First-principles data

When cleavage along the (110) plane of iron monoaluminide (Pm-3m, No. 221) (cleaved between atomic layers 2.01 Å apart, each surface terminated by both Fe and Al) is calculated with DFT-r2SCAN (remark: a lower, probably false magnetic state was set aside), the unrelaxed separation energy at an opening displacement of 1.4 Å is 4.017 J/m^2, the unrelaxed separation energy at an opening displacement of 1.9 Å is 4.683 J/m^2, the unrelaxed separation energy at an opening displacement of 2.6 Å is 5.083 J/m^2, the unrelaxed separation energy at an opening displacement of 3.6 Å is 5.242 J/m^2 and the decohesion energy for complete rigid separation is 5.282 J/m^2. When brittle cleavage on a (10-10) plane containing an interstitial hydrogen layer in aluminum nitride (P6_3mc, No. 186) (wurtzite, 12.95 H atoms/nm² (2 per primitive surface cell), charge-neutral supercell, cleaved across an interlayer spacing of 1.79 Å, both faces terminated by Al and N) is calculated with DFT-r2SCAN (remark: the guests' form in the crystal is probably only metastable), the unrelaxed separation energy at an opening displacement of 0.25 Å is 0.451 J/m^2, the unrelaxed separation energy at an opening displacement of 0.45 Å is 1.111 J/m^2, the unrelaxed separation energy at an opening displacement of 0.65 Å is 1.790 J/m^2, the unrelaxed separation energy at an opening displacement of 0.9 Å is 2.536 J/m^2, the unrelaxed separation energy at an opening displacement of 1.4 Å is 3.546 J/m^2 and the unrelaxed separation energy at an opening displacement of 2.2 Å is 4.229 J/m^2. When cleavage along the (-111) plane of gallium(III) oxide (C2/m, No. 12) (β-gallia structure, a > c > b, β = 104°, cleavage between two adjacent oxygen planes separated by 0.30 Å) is calculated with DFT-r2SCAN, the unrelaxed separation energy at an opening displacement of 0.15 Å is 0.189 J/m^2, the unrelaxed separation energy at an opening displacement of 0.3 Å is 0.607 J/m^2, the unrelaxed separation energy at an opening displacement of 0.45 Å is 1.105 J/m^2, the unrelaxed separation energy at an opening displacement of 0.6 Å is 1.602 J/m^2, the unrelaxed separation energy at an opening displacement of 0.8 Å is 2.200 J/m^2 and the unrelaxed separation energy at an opening displacement of 1.05 Å is 2.802 J/m^2. We ran DFT-r2SCAN on cleavage along the (100) plane of tantalum trialuminide (I4/mmm, No. 139) (D022 structure, cut between atomic planes 1.92 Å apart, with Ta and Al outermost on both sides) and found that its unrelaxed separation energy at an opening displacement of 1.05 Å is 2.663 J/m^2, its unrelaxed separation energy at an opening displacement of 1.4 Å is 3.418 J/m^2, its unrelaxed separation energy at an opening displacement of 1.9 Å is 3.967 J/m^2, its unrelaxed separation energy at an opening displacement of 2.6 Å is 4.225 J/m^2, its unrelaxed separation energy at an opening displacement of 3.6 Å is 4.362 J/m^2 and its decohesion energy for complete rigid separation is 4.419 J/m^2.